- Nb3W5 in Im-3m: OFR2 average DOS within approximately ±0.2 eV of the Fermi level 0.450 states/eV per atom
- CaCuZn2 in R3m: GGA-PBEsol lowest ω_opt(Γ) (< 0 if imaginary) 71.89 1/cm, ρ_ph(300 K) in the ab plane 9.033 uOhm cm, c-axis electron-phonon resistivity at 300 K 28.67 uOhm cm, λ_e-ph 0.481, electron mean free path at 300 K 8.825 nm
- CaThIBr5 in P1: rev-vdW-DF2 effective mass of electrons 1.58 m0
- Sn2GeSi in P-4m2, -0.5% biaxial strain parallel to (001): GFN1-xTB (tight binding) energy relative to the unstrained structure 0.313 meV atom⁻¹, average of the two in-plane principal stresses (tension taken as positive) -0.347 GPa